- Mg$_{6}$Ir$_{2}$Rh, (0001)-oriented film, thickness t ≈ 8 Å (ordered-cell indices), In substitution at the outermost Mg sites: optB88-vdW work function 3.90 eV
- TiGeO$_{4}$ (100) (C2/m), t$_{film}$ = 14.0 Å: HSE12s electron affinity 3.56 eV
- InGaB$_{2}$As$_{4}$ (P1), neutral Ga$_{In}$, calculated in a cell of 32 atoms: HSE06 computed widest gap near the Fermi level 0.930 eV, computed gap between filled and empty levels 0.930 eV
- Ru$_{5}$Sn$_{7}$ (I4mm), In$_{Sn}$ (site 3 of 3), 1-in-21 replacement: r2SCAN lattice constant a 8.629 Å, lattice constant c 6.307 Å, mean distance from the doped site to its 5 nearest neighbours 2.775 Å, change in volume per atom -0.055 %
- LaCuIrGe$_{2}$ (100) (I$\bar{4}$m2), t$_{film}$ = 4.2 Å: SevenNet-0 (machine-learned potential) surface energy 0.82 J/m2
- magnesium orthosilicate (Cmc2$_{1}$), B$_{Si}$, 1-in-6 replacement: r2SCAN+SOC net spin moment of the cell 1 μB, largest spin moment on one atom 0.538 μB, largest orbital moment on one atom, in size 0.002 μB
- Fe$_{4}$Ni, (10$\bar{1}$1)-oriented film, approx. thickness: 8 Å, orientation: {733} (parent cubic basis), substitution: Ru for outermost Fe: GAM work function 4.32 eV
- Hf2Zr2TaS10 (P-3m1), neutral S vacancy (site 2 of 5), 45-atom cell: HSE12 density of states within about 0.4 eV of the Fermi level 0.137 states/eV per atom